Simulation summary

formula  space group  system  theory  remark  result  experiment
Al5In6GeP10Sb2  P3m1, No. 156  middle pair  HSE06  doubtful: it includes the strain energy of another functional's geometry  defect–defect interaction energy (negative if attractive) 0.062 eV  -
ZnLi4N2  C2/m, No. 12  -  DD-r2SCANH  -  calculated energy gap 2.6 eV  -
ordered K1.75Li0.25O  P-43m, No. 215  -  PBEsol+D3(BJ)  doubtful: it includes the strain energy of another functional's geometry  energy of mixing ΔE_mix (reference states: Li2O and K2O, both in space group Fm-3m) 116.4 meV per atom  -
Sr4GeTeI2  P2/m, No. 10  point defect Sb_Ge, on 1 of 4 sublattice sites  rev-vdW-DF2  -  calculated largest spacing between adjacent energy levels near the Fermi level 0.257 eV; calculated E_LUMO − E_HOMO 0.000 eV  -
Sn2HfS3Se3  -  neutral point defect Sn_S (next to 3 Sn) in a sheet, supercell of 27 atoms  r2SCAN  doubtful  E_vac − E_CBM 5.3 eV  -
CsCl-type InPd  -  -  MS-B86bl  -  DOS near E_F (about ±0.4 eV) 0.333 states/eV per atom  -
ordered In0.5Ga0.5Cl3  -  2D sheet  HSE06  -  valence band maximum below the vacuum level 9.0 eV  -
CuScY  P31m, No. 157  neutral point defect V_Cu (3-fold site), supercell of 27 atoms  r2SCAN  -  DOS near E_F (about ±0.4 eV) 0.816 states/eV per atom  -
ZnAu11Ba  P-1, No. 2  -  PBEsol  -  DOS near E_F (about ±0.4 eV) 0.281 states/eV per atom  -
NiCuSn4  P4/mmm  Cd substituting for Sn, 1 in 16  SOGGA  doubtful: it includes the strain energy of another functional's geometry  substitution energy E_sub 0.0 eV  -
beta1-AlCu3  -  point defect Hg_Al, on 1 of 8 sublattice sites  r2SCAN+SOC  doubtful: it includes the strain energy of another functional's geometry  substitution energy E_sub 1.3 eV  -
Pb3CoZr5  P6_3/mcm, No. 193  point defect Cu_Co, on 1 of 4 sublattice sites  OFR2  -  DOS near E_F (about ±0.4 eV) 0.873 states/eV per atom  -
wurtzite-derived magnesium germanium nitride  -  point defect Au_Mg, on 1 of 8 sublattice sites  LDA  doubtful: it includes the strain energy of another functional's geometry  substitution energy E_sub 5.5 eV  -
ordered ScSe0.8S0.2(010) surface  Immm, No. 71  8.0 Å thick film  HSE06  -  calculated energy gap 0.0 eV  -
HfSe5  Cmcm  sheet, 1 layer  rev-vdW-DF2  doubtful  vacuum work function 5.2 eV  -
tetragonal SZO  -  -  PBEsol  -  enthalpy of formation -3.4 eV per atom  SrZrO3 (Pnma): formation enthalpy = -1767.3 kJ/mol (298 K)
MoNbN  P3m1, No. 156  point defect Pb_Nb, on 1 of 9 sublattice sites  PBEsol  -  DOS near E_F (about ±0.4 eV) 0.616 states/eV per atom  -
GaAlSe3  Cmc21  sheet, 1 layer  HSE06+D3  -  E_vac − E_CBM 3.8 eV  -
Cd3Mg3S5Se  Pm, No. 6  neutral point defect V_Cd (next to 3 S and 1 Se), pure-element reservoirs, 24-atom supercell  PBEsol  doubtful  defect formation energy 3.9 eV  -
CoPTe  Pmn2_1, No. 31  neutral point defect Co_P, supercell of 24 atoms  SG4  -  DOS near E_F (about ±0.4 eV) 0.442 states/eV per atom  -
ZrNi4P2  P42/mnm  neutral Ni-on-P antisite, 28-atom cell, from the pure elements  HSE06  doubtful: it includes the strain energy of another functional's geometry  defect formation energy 3.6 eV  -
ordered Sc1.5Al1.5NO3  C2/m, No. 12  neutral point defect V_N, pure-element reservoirs, 28-atom supercell  PET-OMat-S (machine-learned potential)  -  defect formation energy 4.0 eV  -
HfCo4As2  P42/mnm  (100) surface, 10.4 Å film  HISS  -  DOS near E_F (about ±0.2 eV) 0.100 states/eV per atom; spin polarisation near the Fermi level 70.56 %; largest single-site spin moment (m_max) 2.269 Bohr magnetons  -
NiRhNb(010) surface  Amm2, No. 38  5.4 Å thick film  mBEEF  doubtful: the cell's symmetry or starting geometry may have kept it from a lower structure  vacuum work function 4.4 eV  -
Ga4In2Te5Se  Cm, No. 8  -  HSE06+D3(BJ)  doubtful: it includes the strain energy of another functional's geometry  enthalpy of formation -0.4 eV per atom  -
GaMo2C  -  (10-10)-oriented slab, ~8 Å thick  HSE06  -  calculated energy gap 0.0 eV  -
IrScBaO6(11-20) surface  P312, No. 149  10.6 Å thick film  r2SCAN  -  largest single-site spin moment (m_max) 1.252 Bohr magnetons  -
K2CdGeO4  I-4  (100) surface, 14.7 Å film  HSE06  -  calculated energy gap 3.6 eV  -
FeNaFr2Cl6  Fm-3m, No. 225  neutral point defect V_Cl, pure-element reservoirs, 30-atom supercell  r2SCAN  -  defect formation energy 1.8 eV  -
Co2Y5Si  Fmmm, No. 69  point defect Ca_Y (5-fold site), on 1 of 20 sublattice sites  r2SCAN  doubtful: it includes the strain energy of another functional's geometry  substitution energy E_sub 0.5 eV  -
Bi3Hg4Ba4K4Sb  P-43m, No. 215  -  PBEsol  -  enthalpy of formation -0.6 eV per atom  -
ordered InTe0.4Se0.4S0.2  R3m, No. 160  point defect Cl_S, on 1 of 4 sublattice sites  HSE06  -  DOS near E_F (about ±0.4 eV) 0.260 states/eV per atom  -